DFT results

With PBE+D3(BJ), we obtain for cadmium replacing aluminum (CdAl) in InAlP2 (No. 115) (on 1 of 8 sublattice sites) (remark: doubtful: it includes the strain energy of another functional's geometry) a substitutional energy of 1.9 eV.
With vdW-DF-C09, we obtain for phosphorus replacing carbon (PC) (site 2 of 3) in Ta3NbC3 (No. 160) (on 1 of 12 sublattice sites) (remark: doubtful: it includes the strain energy of another functional's geometry) a substitutional energy of 2.2 eV.
Calculations on carbon replacing phosphorus (CP) (next to 3 Al and 1 Ga) in GaAlP2 (No. 156) (on 1 of 18 sublattice sites) with PBEsol yield a substitutional energy of 2.3 eV.
Calculations on tellurium replacing sulfur (TeS) in HfSnSSe3 (No. 156) (on 1 of 4 sublattice sites) with PBE (remark: doubtful: it includes the strain energy of another functional's geometry) yield a substitutional energy of 0.5 eV.
With PBEsol, we obtain for oxygen replacing nitrogen (ON) (site 1 of 6) in InGaAl4N6 (No. 8) (on 1 of 24 sublattice sites) a substitutional energy of -0.7 eV.
With PBEsol, we obtain for C substituting for N (site 2 of 4) in In3GaN4 (P3m1) (1 in 16) a substitutional energy of 3.2 eV.
With r2SCAN+D4, we obtain for antimony replacing cadmium (SbCd) (site 2 of 4) in Cd4Se3Te (No. 156) (on 1 of 16 sublattice sites) (remark: doubtful: it includes the strain energy of another functional's geometry) a substitutional energy of 2.6 eV.
Calculations on Y substituting for Ca (4-fold site) in Ca2Sn (Pnma) (1 in 16) with SevenNet-l3i5 (machine-learned potential) yield a substitutional energy of 0.1 eV.
With PBEsol, we obtain for tin replacing phosphorus (SnP) in Ga4N3P (No. 156) (on 1 of 4 sublattice sites) (remark: doubtful: it includes the strain energy of another functional's geometry) a substitutional energy of 2.1 eV.
With PBE, we obtain for Co substituting for Pt (6-fold site) in Pt3ZnO6 (Cmmm) (1 in 12) a substitutional energy of -1.2 eV.
With PBEsol, we obtain for silicon replacing antimony (SiSb) (next to 3 Al and 1 In) in In4AlP3Sb2 (No. 8) (on 1 of 6 sublattice sites) a substitutional energy of 1.0 eV.
With PBEsol, we obtain for Au substituting for Zn (next to 3 S and 1 Se) in CdZn2S2Se (P3m1) (1 in 8) a substitutional energy of 2.3 eV.
With PBEsol, we obtain for titanium replacing calcium (TiCa) in CaNiH3 (No. 166) (on 1 of 7 sublattice sites) a substitutional energy of 1.9 eV.
Calculations on hafnium replacing antimony (HfSb) (site 2 of 4) in Sb4S3Te3 (No. 1) (on 1 of 12 sublattice sites) with PET-OMAD-S (machine-learned potential) yield a substitutional energy of -2.9 eV.
With PET-OMat-S (machine-learned potential), we obtain for cobalt replacing nickel (CoNi) in PdNi (No. 187) (on 1 of 18 sublattice sites) a substitutional energy of 0.0 eV.
Calculations on arsenic replacing tellurium (AsTe) (next to 3 Cd and 1 Mg) in MgCdTe2 (No. 156) (on 1 of 18 sublattice sites) with r²SCAN yield a substitutional energy of 1.8 eV.
With PET-OMat-S (machine-learned potential), we obtain for Bi substituting for Te (site 1 of 2) in SnGe2SeTe2 (Cm) (1 in 8) a substitutional energy of 1.0 eV.
With LDA, we obtain for germanium replacing gallium (GeGa) (site 1 of 3) in Ga3Al2As5 (No. 8) (on 1 of 9 sublattice sites) (remark: doubtful: it includes the strain energy of another functional's geometry) a substitutional energy of 1.2 eV.
With PBE+D3(BJ), we obtain for niobium replacing titanium (NbTi) in 1T-titanium(IV) selenide (No. 164) (-3.6% biaxial strain in the (0001) plane, 1/9 doping) a substitutional energy of 0.9 eV.
With LDA, we obtain for Hg substituting for Li in LiF (I4/mmm) (under +0.5% of biaxial strain in the (001) plane, 1 in 16) (remark: doubtful: it includes the strain energy of another functional's geometry) a substitutional energy of 7.5 eV.
Calculations on chlorine replacing carbon (ClC) in Nb2CN (No. 187) (on 1 of 12 sublattice sites) with r2SCAN+D3(BJ)-ATM yield a substitutional energy of 0.2 eV.
With PET-OMat-S (machine-learned potential), we obtain for tin replacing bismuth (SnBi) (site 6 of 8) in Bi8TeSe3 (No. 156) (on 1 of 32 sublattice sites) (remark: doubtful: it includes the strain energy of another functional's geometry) a substitutional energy of 0.5 eV.
With PBEsol, we obtain for bismuth replacing selenium (BiSe) in CdHgSeTe (No. 160) (on 1 of 7 sublattice sites) (remark: doubtful: it includes the strain energy of another functional's geometry) a substitutional energy of 1.9 eV.
Calculations on phosphorus replacing sulfur (PS) (next to 1 Mo and 2 Ti) in TiMo2TaS8 (No. 25) (on 1 of 32 sublattice sites) with PET-OMat-S (machine-learned potential) (remark: doubtful: it includes the strain energy of another functional's geometry) yield a substitutional energy of 1.5 eV.